Computed values

## InGaZnO4 (amorphous, low density, 5.24 g/cm³), In atom (bonded to 6 O at 2.05 to 2.41 Å), sample 3, generated by quenching, no defect introduced
r²SCAN with semicore states results
remark: such values missed their lab check, which had only other elements; a learned potential made the glass
quadrupole coupling C_Q of ¹¹⁵In: 255 MHz

## ZnO (P63mc) with Mo on 6.25% of the Zn sites (2.6×10²¹ cm⁻³), periodic array of neutral dopants, at the undoped r2SCAN lattice, no spin-orbit coupling
TASK on r²SCAN geometries results
remark: not checked against measurements; dopant states pin the Fermi level, so the carrier count is an estimate
shift of the valence band edge on doping (aligned at the host's cores): -0.066 eV
spectral weight kept by the valence band edge: 74 %
share of the valence band edge on Mo: 0.3 %
spin splitting of the valence band edge (minority minus majority): 0.017 eV
shift of the conduction band edge on doping (aligned at the host's cores): -0.085 eV
spectral weight kept by the conduction band edge: 96 %

## hydroxylated α-Al2O3(0001) (15.3 bridging OH/nm²), C atom (bonded to 2 H, C and In; one of 3 alike) of intact adsorbed InEt3, at a coverage of 0.73/nm²
r²SCAN+rVV10 results
bond length C-H: 1.10 Å
bond length C-C: 1.53 Å
bond length C-In: 2.21 Å
height above the adsorbate-free surface's top heavy atom: 3.0 Å

## gallium monophosphide (space group F-43m), yttrium on a gallium site at a coherent twin boundary (CTB) on (111), rotation-type twin, net charge 0, vs. the equivalent bulk site
PBEsol on rescaled r²SCAN geometries (VASP) results
remark: not checked against measurements
site energy (1.2 Å from the fault's middle towards the anion face, in hexagonal stacking): -0.058 eV
site energy (2.0 Å from the fault's middle towards the cation face, in cubic stacking): -0.111 eV

## GaF3(01-12) at its fivefold site, reaction Ga* + 3 F* + 2 HNMe2(g) → Ga vacancy + GaF(NMe2)2(g) + 2 HF(g) at a top Ga atom (originally bonded to 5 F), 2.01 nm² cell
r²SCAN+rVV10 results
remark: this method missed its lab check on which materials etch
overall reaction energy per atom removed: 5.53 eV

## α-cristobalite SiO2(101) with 4.9 single silanols per nm², band of the bend of OH bonded to Si (the lower in wavenumber of 2 such; 2 modes per cell) at the reacting site after the step Hf-O-H* + HfCl4 → Hf-O-HfCl3* + HCl (earlier: HfCl4 binds at O-H and loses Cl as HCl, then H2O replaces the grafted group's Cl with OH, releasing HCl (three times)), 1.6 nm² cell
rev-vdW-DF2 results
remark: not checked against measurements; the product may have lower forms; less sure, as it couples to atoms that were held
infrared intensity (per cell, field normal to the surface): 73 km/mol

## anatase TiO2 (112) (bulk I41/amd, free-standing slab, 6 cation layers), NH3 coverage of 1 per 29 Å² on each side
one-shot HSE06 on r²SCAN+rVV10 orbitals and geometries results
remark: not checked against measurements
surface energy (mean of both faces, relative to the crystal and free NH3 at 0 K): 0.24 J/m2
energy change from the bare film (per NH3 taken up, negative if favorable): -1.121 eV

## the reaction Ir(EtCp)(cod)* → Ir(cyclo[C(CHCH3)CHCHCHCH])(cod)* + H* on Ir(111) precovered with 5.6 NH per nm², 1.61 nm² cell, cod: 1,5-cyclooctadiene
optB88-vdW//rev-vdW-DF2 results
remark: the same calculation in rev-vdW-DF2 missed its lab check on clean surfaces' barriers; the layer has a lower arrangement that the search missed; the layer rearranges into a lower form than its reference; the search may have missed a lower arrangement of the layer
activation barrier from the adsorbed reactant: 1.52 eV
energy of the transition state relative to the gas-phase reactant: 0.15 eV

## GaAs (F-43m) with Ge on 3.12% of the Ga sites (6.9×10²⁰ cm⁻³), periodic array of neutral dopants, at the undoped r2SCAN lattice, no spin-orbit coupling
r²SCAN results
remark: the same calculation in HSE06 missed its lab check
calculated change in the band gap (undoped host with as many electrons in jellium): -0.004 eV

## Ba-substituted rutile TiO2 with interstitial hydrogen (8-f.u. supercell, 1 Ba_Ti, 2 H_i), stress-free monoclinic cell (Cm), most stable ordering examined, axes of the rutile prototype with a ≤ b, constant-strain values for one domain at 0 K
LDA results
remark: the same calculation in r2SCAN+rVV10 missed its lab check; the rutile cell is partly reconstructed; undoped rutile TiO2 comes out much too soft
mean static permittivity: 31.7
static permittivity along a: 30.0
static permittivity along b: 34.2
static permittivity along c: 31.0

## aluminium (space group Fm-3m), Ti_Al–S_Al pair (with S off-center), 108-site supercell, pair separation 4.44 Å, lattice-site separation 4.88 Å, 2 common host neighbors, S coordinated by 5 Al
PBEsol on rescaled r²SCAN geometries results
remark: the same calculation in r2SCAN missed its lab check on indium's pairs in Cu and Ag; takes r2SCAN's k-mesh correction, which is too large for this functional; may include binding to the vacancy beside S; the interaction reaches far, so further shells and periodic images may matter
binding energy (positive if they attract): 0.139 eV

## isolated Al⁰–Re⁰ atom pair, most stable electronic state found, E = 0 for the dissociated atoms
scalar-relativistic PBE0 results
remark: not checked against measurements
interaction energy (0.25 Å apart): 9168.5 eV
interaction energy (0.3 Å apart): 5829.2 eV
interaction energy (0.35 Å apart): 3900.6 eV
interaction energy (0.4 Å apart): 2715.6 eV
interaction energy (0.45 Å apart): 1938.6 eV
interaction energy (0.5 Å apart): 1402.2 eV

## 4H-SiC (space group P63mc), Pt on C's site, 4H polytype, quasi-cubic (k) C site, charge +2, no free-carrier scattering, averaged over directions
r²SCAN + T-matrix and Boltzmann transport results
remark: this method missed its lab check on dopants that give free carriers; the defect's scattering is probably a little low; rough, as it's largely extrapolated to long waves
lattice thermal conductivity at 300 K (1e21 defects/cm³): 28.8 W/(m K)

## amorphous HfO2, one N2 molecule, at one cell's bottleneck, in a ring of 5 Hf and 5 O atoms, centred 1.69 Å from the nearest atom of the undisturbed glass, closest contact N to O 2.11 Å
PBE0-D3(BJ) on r²SCAN+rVV10 geometries results
remark: not checked against measurements; a learned potential made the glass; bonds of the glass change; for the intact gas, which may also react with the glass; a lower path may be missing
barrier to permeation (highest point of the easiest path through the glass, relative to the free gas): 5.03 eV
barrier to diffusion (highest point of the easiest path through the glass, relative to the lowest site): 3.22 eV

## CH3CH2O adsorbed on (0001)-oriented ruthenium after prior adsorption of 1.9 C₅H₅ groups per nm², supercell area of 1.59 nm²
rev-vdW-DF2 results
shortest bond from adsorbate O to surface Ru: 2.17 Å
longest C-H bond length within the adsorbate: 1.11 Å
C-C bond length within the adsorbate: 1.52 Å
C-O bond length within the adsorbate: 1.43 Å

## H at the asymmetric 61.9° grain boundary (1 -5 5)/(-7 -1 1) (Σ17) in fluorite CoSi2, energetically lowest configuration sampled, 3.96 solute atoms per square nanometre
LAK + Landauer transport results
remark: the same calculation in r2SCAN missed its lab check on pure metals' clean boundaries; may depend on the cell's size; may not be converged
specific resistance added to the clean boundary's: -0.26 fΩ m²
specific resistance: 2.83 fΩ m²
mean electron reflection probability (incident from the (1 -5 5) grain): 69.3 %
mean electron reflection probability (incident from the (-7 -1 1) grain): 68.8 %
Landauer conductance per area: 0.2444 ×10¹⁵ S/m²